{"compound": "Li5CuO4", "space_group": "C2/m, monoclinic", "method": "DFT-r2SCAN", "remark": "doubtful", "hole effective mass (harmonic mean over directions) [m_e]": 3.564}
{"compound": "RbKOsO2F4", "space_group": "Cm, monoclinic", "method": "DFT-PBEsol", "remark": "doubtful", "hole effective mass (harmonic mean over directions) [m_e]": 8.637}
{"compound": "Cd3Zn2S3Te2", "space_group": "I-4m2, tetragonal", "method": "DFT-PBEsol", "hole effective mass (harmonic mean over directions) [m_e]": 0.210, "polycrystalline shear modulus in the Voigt-Reuss-Hill approximation [GPa]": 19.56, "VRH-averaged elastic modulus E [GPa]": 52.58, "c11 [GPa]": 89.58, "c12 [GPa]": 31.20}
{"compound": "CdSn2O2Br2", "space_group": "C2/m", "method": "DFT (LDA)", "hole effective mass (harmonic mean over directions) [m_e]": 0.851, "polycrystalline shear modulus in the Voigt-Reuss-Hill approximation [GPa]": 15.77, "VRH-averaged elastic modulus E [GPa]": 40.65, "Poisson's ratio (Hill)": 0.289}
{"compound": "Ca2MgAsSb", "space_group": "Cmc21, orthorhombic", "method": "r2SCAN+D3(BJ)", "hole effective mass (harmonic mean over directions) [m_e]": 0.830}
{"compound": "MgSnSi2O6", "space_group": "R3, rhombohedral", "system": "free-standing 2D crystal, layer number N = 1", "method": "r2SCAN+D3(BJ)", "remark": "doubtful", "hole effective mass (harmonic mean over directions) [m_e]": 7.502}
{"compound": "PbCdBr2I2", "space_group": "C2/m", "system": "sheet, 2 layers", "method": "r2SCAN+D3(BJ)", "remark": "doubtful", "hole effective mass (harmonic mean over directions) [m_e]": 0.752}
{"compound": "Al2SnBr6", "space_group": "R3, rhombohedral", "method": "SOGGA11", "hole effective mass (harmonic mean over directions) [m_e]": 1.458}